Calculated properties

1. fluorinated (111) surface of cubic bixbyite In2O3, 3.4 F atoms/nm², ligand transfer F* + HBr → Br* + HF, which hands Br to a top In atom (originally bonded to 3 O and 3 F), 1.78 nm² surface cell: transition-state theory on RPBE//r2SCAN+rVV10 (remark: r2SCAN+rVV10 missed its lab check on barriers; a barrierless path may exist) log10 of the rate per vacant site in s⁻¹ for barrier crossing from the gas phase, 1 Torr and 150 °C -6.6, log10 of the rate per vacant site in s⁻¹ for barrier crossing from the gas phase, 1 Torr and 250 °C -4.9, log10 of the rate per vacant site in s⁻¹ for barrier crossing from the gas phase, 1 Torr and 350 °C -3.7
2. amorphous SiOₓ with x = 1.75 (modelled as Si40O70), one triplet O2 molecule, at one cell's bottleneck, in a ring of 7 Si and 7 O atoms, centred 1.99 Å from the nearest atom of the undisturbed glass, closest contact O to O 2.49 Å: r2SCAN on r2SCAN+rVV10 geometries (remark: not checked against measurements; the glass is a bond-switching model; the search can miss sites where the gas takes an electron or reacts) permeation activation energy E_P (maximum along the most favorable pathway through the glass, measured from the free gas) 0.95 eV, energy barrier for diffusion along the easiest path through the glass (highest point minus lowest-energy site) 1.06 eV
3. TaB2 in P6/mmm, Ga migration by the vacancy mechanism, on Ta's site, paired with a vacancy of Ta: r2SCAN (remark: this method missed its lab check; the ideal crystal is unstable in this method) activation energy of diffusion at a fixed vacancy concentration 4.18 eV
4. O vacancy near the Al2O3/As-terminated GaAs(001) interface, 4.7 Å into the amorphous Al2O3 from interface 1, the upper As-terminated (001) face of GaAs against Al2O3, at a site bonded to 2 Al, Fermi level at the VBM of GaAs, against O2 molecules: HSE06 (remark: one site in one model; not checked against measurements) ΔE_f, charge state +1 6.27 eV, ΔE_f, charge state 0 5.25 eV
5. V2AlC in P63/mmc, MAX-phase structure, in tension along [10-10], other stresses relaxed: PBEsol (remark: the same calculation in r2SCAN missed its lab check) ideal strength in tension (first peak of the true stress vs. strain curve) 32.2 GPa
6. gaseous AsI3, name: arsenic triiodide: binary-encounter-Bethe (BEB) theory on G0W0 levels//ωB97X-D3(BJ) (remark: not checked against measurements) electron-impact ionization rate constant (Maxwellian EEDF, T_e = 2 eV) 1.3e-15 m³/s, electron-impact ionization rate constant (Maxwellian EEDF, T_e = 3 eV) 8.8e-15 m³/s, electron-impact ionization rate constant (Maxwellian EEDF, T_e = 5 eV) 4.7e-14 m³/s, electron-impact ionization rate constant (Maxwellian EEDF, T_e = 10 eV) 2e-13 m³/s
7. indium zinc oxide (amorphous, 1 In per 3 Zn), O atom (bonded to 1 In and 3 Zn; 3.35 Å from the defect) (the lower in coupling of 2 such) at an O vacancy holding one H (charge -1; as H on metal; the missing O was bonded to 1 In and 3 Zn; nearest metals Zn at 1.5 Å, Zn at 1.9 Å, In at 2.2 Å, Zn at 2.7 Å and Zn at 2.9 Å): r2SCAN (remark: such values missed their lab check; a learned potential made the glass; it may ionize in a larger cell; metals trap two of the electrons, and in HSE06 such forms are almost never as stable as charge +1) C_Q(¹⁷O) -2.83 MHz, asymmetry η_Q of the quadrupole coupling tensor 0.75
8. alpha-quartz SiO2 in P3_221, trigonal, C-on-Si substitution complexed with a Sn-on-Si substitution (CSi–SnSi), lowest formation energy configuration for each q: HSE06 (remark: the supercell may bias an open shell's anisotropy; its two charges lie on unlike sites or axes; not checked against measurements) defect level E(+1/0) − E_v, hydrostatic strain with ΔV/V₀ = -1.5% 0.907 eV, defect level E(+1/0) − E_v, hydrostatic strain with ΔV/V₀ = +1.5% 1.011 eV, CTL (+1/0) referenced to the valence band edge, -2% in-plane biaxial strain on (001) 0.890 eV, CTL (+1/0) referenced to the valence band edge, +2% in-plane biaxial strain on (001) 1.041 eV, (+1/0) charge transition level above the VBM at -1% strain under uniaxial stress along [100], most favorable defect orientation 0.964 eV, (+1/0) charge transition level above the VBM at +1% strain under uniaxial stress along [100], most favorable defect orientation 0.967 eV
9. the gas-phase silylation Ti(CH3)Cl3 + SiH2Cl2 → Ti(SiHCl2)(CH3)Cl2 + HCl: CCSD(T)//ωB97X-D3(BJ) (remark: not checked against measurements; its basis overbinds saddles with such heavy atoms, so the barrier is probably too low) enthalpy of the singlet transition state relative to the separated reactants at 298 K 189.0 kJ mol⁻¹
10. OH- and NH-covered beta-phase Si3N4(0001) (6.0 and 6.0 per nm², respectively), C atom (bonded to 3 H and C; one of 2 alike) of intact adsorbed AlMe2(OiPr), 0.67 nm⁻² coverage: PBEsol ΔSCF on r2SCAN+rVV10 geometries (remark: not checked against measurements; the surface is metastable, as it has a lower form) C 1s CLS (zero at C attached to 3 H and C in gas-phase Me2AlOiPr) -0.36 eV
11. HF2⁻-mediated Si–N bond breaking in the Si(OH)3-NH2 cluster model of silicon nitride in water, 1 explicit waters beyond the reactants, c(etchant) = 1 mol/L, associative: ωB97M-V/SMD//B3LYP-D4 (remark: this method missed its lab check; with so few waters the separated reactants lie too high, so the etchant seems too reactive) E_el(product complex) − E_el(separated reactants) -102.4 kJ mol⁻¹
12. solid Cr(tBu-amd)2(C5H7N2) (C5H7N2 has SMILES Cc1cc(C)[n-]n1), molecular crystal, space group P21/c, Z = 4 in the primitive cell: PBE0-D4//rev-vdW-DF2 (remark: the same calculation in rev-vdW-DF2 missed its lab check on differences between like compounds) static sublimation energy without vibrational contributions 117.3 kJ mol⁻¹, sublimation enthalpy at 298 K from the static energy with a −2RT correction 112.4 kJ mol⁻¹, D4 vdW part of the vibrationless sublimation energy 137.4 kJ mol⁻¹
13. first TS for cleaving the Si-C bond of an organosilicate low-k cluster, Si(OSiH3)(OH)2-CH3, by aqueous NH2O⁻, 3 further explicit waters, etchant at 1 mol/L, associative path; at this point: Si-O forms: ωB97M-V/SMD//B3LYP-D4 Si-C Wiberg bond order (bond to the leaving group) 0.78, intrinsic atomic orbital (IAO) charge on the Si center 1.77 e, q_IAO(leaving C) -0.92 e, Si-O Wiberg bond order (forming bond) 0.24
14. gas-phase ligand transfer Cu(acac)2 + SiH2I2 -> Cu(acac)I + SiH2IOC(CH3)(CHC(CH3)(O)), acac: acetylacetonate: ωB97X-D3(BJ) length of the newly formed Cu–I bond in the first product 2.40 angstrom, Cu-I Mayer BO (bond formed, product 1) 1.16, Cu Hirshfeld charge (first product) 0.54 e, d(Si–O) of the new bond in the second product 1.72 angstrom, Mayer bond order of the new Si-O bond in the second product 1.44, q(Si) (Hirshfeld, second product) 0.33 e
15. reactant complex of the gas-phase abstraction Ir(Me-amd)(CO)2 + O → Ir(CH3NC(CH3)NCH2)(CO)2 + OH, triplet; Me-amd: N,N'-dimethylacetamidinate: ωB97X-D3(BJ) C–H distance (bond broken in the reaction) 1.10 angstrom, Mayer bond order of the reaction's scissile C–H bond 0.95, d(O–H) for the bond formed by the reaction 3.11 angstrom, O-H MBO (bond formed on reaction) 0.00
16. Re_3/NiAl(110) (clean surface), minimum-energy configuration found, non-reacted with the surface: r2SCAN+rVV10 (remark: this method missed its lab check) energy released per atom when isolated adatoms aggregate into the cluster (positive if exothermic) 1.19 eV, energy required to detach a single atom from the cluster onto the bare surface as an isolated adatom 2.09 eV, energy per atom relative to the bulk metal 2.67 eV, binding energy per atom relative to free atoms (positive = bound) 5.29 eV
17. Si2Cl6 precursor or reactant on an unpassivated monoclinic HfO2(001) surface, coverage 0.95 per nm², reacted: split into Si2Cl4 (on O) and 2 × Cl (on Hf), 2 Si-Cl bonds opened: HSE06-D3//r2SCAN+rVV10 (remark: not checked against measurements; the surface is metastable, as it has a lower form; other products may be lower) reactive adsorption energy from the gas (negative if exothermic) -5.45 eV
18. gaseous AsH2(OMe), name: methoxyarsine: binary-encounter-Bethe (BEB) theory on G0W0 levels//ωB97X-D3(BJ) (remark: not checked against measurements) electron-impact ionization rate constant (Maxwellian EEDF, T_e = 2 eV) 2.2e-16 m³/s, electron-impact ionization rate constant (Maxwellian EEDF, T_e = 3 eV) 1.9e-15 m³/s, electron-impact ionization rate constant (Maxwellian EEDF, T_e = 5 eV) 1.3e-14 m³/s, electron-impact ionization rate constant (Maxwellian EEDF, T_e = 10 eV) 6.7e-14 m³/s
19. anatase (TiO2), N-on-O substitution (NO), μ_tot(q = +2) = 1 μB, μ_tot(q = +1) = 0 μB, q = +2 in a metastable atomic configuration: HISS (remark: one charge is never the lowest (negative U); such values missed their lab check) vertical photoionisation energy for electron release from charge state +1 2.89 eV
20. the reaction Ru(CH3)Cl3* → RuCl3* + CH3* on Al/Ru-terminated RuAl(110): rev-vdW-DF2 (remark: this method puts whole depositions too far uphill) reaction energy with each species adsorbed separately 0.43 eV
21. wurtzite BeO, Hf interstitial migration, path: the lowest for long-range travel within one plane, charge +2: r2SCAN (remark: not checked against measurements) E_m 2.24 eV
22. Ru2Al3 in I4/mmm, tetragonal, Ca diffusion via vacancies, on the Ru sublattice, in a pair with one Ru vacancy: optB86b-vdW on r2SCAN geometries (remark: not checked against measurements) solute–vacancy binding energy (positive = attractive) 1.29 eV
23. amorphous In-Ga-Zn oxide (In:Ga:Zn = 5:1:3), O atom (bonded to 3 In and 1 Zn at 2.01 to 2.27 Å), defect-free, quenched sample 6: r2SCAN with semicore states (remark: such values missed their lab check; a learned potential made the glass) C_Q(¹⁷O) -2.76 MHz
24. SiC in P6_3mc, hexagonal, C-site P impurity at the basal 90° Shockley partial dislocation with Si core, 4H polytype, Burgers vector 1/3⟨1-100⟩, line along ⟨11-20⟩, glide plane (0001), core structure: glide set, with the double-period reconstruction, one defect per 12.3 Å of line: HSE06 on r2SCAN geometries (remark: the same calculation in r2SCAN missed its lab check in Si) defect–dislocation binding energy for q = +1, positive for attraction 1.62 eV
25. alpha-Al2O3 in R-3c, Ca on Al's site next to F on O's site, charge -1, spin 1/2, about C1 symmetry, nucleus: Al with 5 O at 1.83 to 2.03 Å, with the most spin: r2SCAN on HSE06 geometries (remark: this charge is never the stable one; the isotropic part lacks core polarization) a_iso(²⁷Al) 747 MHz, ²⁷Al anisotropic hyperfine constant b (A∥ = a + 2b) 29.8 MHz
26. rutile SnO2 in P42/mnm, Au on Sn's site, charge -1, spin 1, about D2h symmetry, nucleus: Sn with 6 O at 2.02 to 2.08 Å, 3.2 Å from the atom with the most spin, mean of 2 alike: HSE06 (remark: the ground state is unsure; the isotropic part lacks core polarization) principal ¹¹⁹Sn hyperfine coupling constant of smallest magnitude 73.1 MHz, ¹¹⁹Sn HFC tensor principal value (second largest in magnitude) 84.2 MHz, largest-magnitude ¹¹⁹Sn A-tensor principal component 84.2 MHz
27. HfZrO4 in Pc, monoclinic, Ga-on-Hf substitution complexed with a vacancy on the O sublattice (GaHf–VO), polar orthorhombic phase, Hf and Zr in alternate (001) planes, charge -2, spin 1/2, on the O site with 2 Hf and 1 Zr at a mean 2.11 Å, about C1 symmetry, nucleus: Ga with 2 O at 1.97 to 2.04 Å, part of the defect, 3.05 Å from the atom with the most spin: HSE06 ⁶⁹Ga quadrupole coupling constant -39.9 MHz, asymmetry of the EFG tensor 0.84, Voronoi atomic spin population ρ 0.233 electrons, s-orbital spin population in the atom's PAW sphere 0.035 electrons, p contribution to the site's PAW-sphere spin magnetisation 0.085 electrons, N_d↑ − N_d↓ in the atom's PAW sphere 0.005 electrons
28. clean CoSi2(111) surface with Si–Co–Si trilayer termination, surface Co atom (bonded to 6 Si, and to Cl of the adsorbate; 0.6 Å below the adsorbate-free surface's top heavy atom) beside reacted PCl3 (split into P (on Co and Si), 2 × Cl (on Si) and Cl (on Co and Si)), 0.91 nm⁻² coverage: PBEsol ΔSCF on r2SCAN+rVV10 geometries (remark: its lab check passed, but had no case like this; its calibration, in a metal, may not carry over; other products may be lower) Co 2p3/2 binding energy (referenced to the Fermi level, calibrated to one measured line) 778.22 eV
29. TiSi2 in Fddd, orthorhombic, unsupported 3.09-nm-thick nanosheet with (010) faces, made, thickness of 45 atomic layers, both outermost layers Si, each 0.72 Å from the subsurface Ti layer as cut, lattice parameters ordered a < b < c: RPBE on rescaled r2SCAN geometries (remark: not checked against measurements) energy per atom relative to the bulk crystal at 0 K 0.098 eV atom⁻¹, excess energy normalized by the nominal surface area at 0 K 1.70 J m⁻²
30. clean copper (100) surface, ordered monolayer of the sulfonic acid C4H10O3S (R-SO3H → RSO3* + ½ H2, R = butyl), 5.26 molecules/nm², 2 per cell: optB88-vdW on rev-vdW-DF2 geometries (remark: not checked against measurements; noisy by about 0.05 eV) work function of the bare surface 4.83 eV
31. B1 PbS, Mn-on-Pb substitution (MnPb): r2SCAN+rVV10 Bader charge of the Mn atom in charge state 0 1.25 e
32. VN in P-6m2, hexagonal, Au diffusion via vacancies, on the N sublattice, in a pair with one N vacancy: PBEsol on r2SCAN geometries (remark: not checked against measurements) solute–vacancy binding energy (positive = attractive) 1.13 eV